With r²SCAN molecular dynamics, we obtain for the recoil ejection of O from the surface of clean Al(110) + 17.8 O/nm² (T = 0 K, cell area A = 0.90 nm², E_recoil = 10.77 eV, outward and ⊥ surface, outermost O bound to 2 substrate Al atoms, single trajectory) a restoring force on O at 4.84 fs of 5.56 eV/Å, a restoring force on O at 10.46 fs of 6.58 eV/Å, a restoring force on O at 16.51 fs of 5.40 eV/Å, a restoring force on O at 26.49 fs of 1.71 eV/Å, a restoring force on O at 39.3 fs of 0.85 eV/Å and a restoring force on O at 55.28 fs of 0.44 eV/Å.
Calculations on the recoil ejection of O from the surface of a-Al2O3 with F (reconstructed) (O sitting 1.41 Å below the top atom, 3-fold coordinated to substrate Al, one run after a 12.66 eV kick straight out along the normal, lateral cell area 1.11 nm², 0 K) with r²SCAN molecular dynamics (remark: a learned potential made the glass) yield a restoring force on O at 58.94 fs of 0.45 eV/Å.
With r²SCAN molecular dynamics, we obtain for the recoil ejection of O from the surface of clean Ru(10-10) + 1.1 O/nm² (T = 0 K, cell area A = 0.92 nm², E_recoil = 6.261 eV, outward and ⊥ surface, outermost O bound to 3 substrate Ru atoms, single trajectory) a restoring force on O at 6.44 fs of 4.23 eV/Å, a restoring force on O at 14.37 fs of 2.95 eV/Å, a restoring force on O at 24.67 fs of 1.81 eV/Å, a restoring force on O at 37.63 fs of 1.09 eV/Å and a restoring force on O at 53.37 fs of 0.53 eV/Å.